DFT results

## tetragonal SrRu2Sb2 in I4/mmm
DFT (r2SCAN) results
net moment: 0.00 μB per atom

## trigonal Tl2TeO3 in P-3m1
DFT (r2SCAN) results
net moment: 0.00 μB per atom

## ZrTi2Tc2 in I4/mmm
DFT (LDA) results
net moment: 0.00 μB per atom

## monoclinic Rb2TlH3S3 in Cm
hybrid DFT (HSE06) results
net moment: 0.00 μB per atom

## rhombohedral Li3BiSeBr4 in R3m
r²SCAN+D4 results
net moment: 0.00 μB per atom

## tetragonal AgTmTe2
r²SCAN+rVV10 results
remark: 4f moments left out
net moment: 0.00 μB per atom

## monoclinic NaMoO3F in C2/m
hybrid DFT (HSE06) results
net moment: 0.00 μB per atom

## orthorhombic Zn2BeSe3 in Imm2
hybrid DFT (HSE06) results
net moment: 0.00 μB per atom

## hexagonal NaLiGa4 in P6/mmm
DFT (r2SCAN) results
net moment: 0.00 μB per atom

## cubic Ca3AsCl3 in Pm-3m
rev-vdW-DF2 results
net moment: 0.00 μB per atom

## monoclinic Ba3Ge3H2 in C2/m
r²SCAN+rVV10 results
net moment: 0.00 μB per atom

## tetragonal Cs3Ga8Bi in I-4m2
DFT (r2SCAN) results
net moment: 0.00 μB per atom

## hexagonal NaCu3Pb5 in P6/mmm
DFT (r2SCAN) results
net moment: 0.00 μB per atom

## trigonal AgBiAs2S6 in P312
hybrid DFT (HSE06) results
net moment: 0.00 μB per atom

## rhombohedral LiTlTeO3 in R3m
DFT (r2SCAN) results
net moment: 0.00 μB per atom

## PdF2-type MgF2
DFT (r2SCAN) results
net moment: 0.00 μB per atom

## tetragonal Ra2ZrSe4 in I4/mmm
r²SCAN+rVV10 results
net moment: 0.00 μB per atom

## tetragonal PbICl in P4/nmm
r²SCAN+rVV10 results
net moment: 0.00 μB per atom

## tetragonal ThOsP in P4/nmm
DFT (r2SCAN) results
net moment: 0.31 μB per atom

## cubic RhPdBe2 in Fm-3m
DFT (r2SCAN) results
net moment: 0.00 μB per atom

## LaRu2Ga2C in P4/mmm
DFT (r2SCAN) results
net moment: 0.00 μB per atom

## V2O5 in P4/n
r²SCAN+U+rVV10 results
net moment: 0.00 μB per atom

## KNaBeH4 in P63
DFT (r2SCAN) results
net moment: 0.00 μB per atom

## monoclinic Sb(SeO3)F in P2_1/m
r²SCAN+D4 results
net moment: 0.00 μB per atom